gaseous RhF2Cl⁺ (quartet, cation of: chlorodifluororhodium) was studied in ωB97X-D3(BJ), where its centre-to-ligand Rh–F distance equals 1.778 Å, its Rh–Cl interatomic distance equals 2.119 Å, its Cl–Rh–F interatomic angle equals 99 deg and its fluorine–rhodium–fluorine angle equals 162 deg.

Within ωB97X-D3(BJ), gaseous RhF(CO)3⁺ (doublet, cation of: tricarbonylfluororhodium) is found to have a Rh–F interatomic distance of 1.898 Å, a smallest rhodium–carbon internuclear separation (central atom to ligand) of 1.974 Å, a largest Rh–C separation between centre and ligand of 2.024 Å, a smallest C–Rh–C bond angle of 94 deg, a maximum C–Rh–C valence angle of 172 deg and a θ_min(C–Rh–F) of 86 deg.

the pre-reaction complex of the gas-phase protolysis RhF6 + N2H4 → Rh(NH2NH)F5 + HF (on the quartet potential energy surface) was studied in ωB97X-D3(BJ), where its scissile Rh–F bond distance equals 1.93 Å, its Mayer bond order (MBO) of the Rh–F bond cleaved during the reaction equals 0.58, its scissile H–N bond distance equals 1.05 Å, its Mayer bond order (MBO) of the H–N bond cleaved during the reaction equals 0.86, its distance between the Rh and N atoms that become bonded in the reaction equals 3.68 Å and its MBO(Rh–N) for the bond formed during the reaction equals 0.00.

Within ωB97X-D3(BJ), the pre-reactive complex for gas-phase ligand exchange between RhF6 and BH3 to form RhHF5 and BH2F (on the quartet potential energy surface) is found to have a scissile Rh–F bond distance of 2.14 Å, a Mayer bond order (MBO) of the Rh–F bond cleaved during the reaction of 0.26, a scissile B–H bond distance of 1.28 Å, a Mayer bond order (MBO) of the B–H bond cleaved during the reaction of 0.67, a distance between the Rh and H atoms that become bonded in the reaction of 3.24 Å and a MBO(Rh–H) for the bond formed during the reaction of 0.00.

gaseous RhF(NH2)⁻ (triplet, anion of: amidofluororhodium) was studied in ωB97X-D3(BJ), where its Rh–F interatomic distance equals 1.984 Å, its Rh–N interatomic distance equals 1.988 Å and its F–Rh–N interatomic angle equals 175 deg.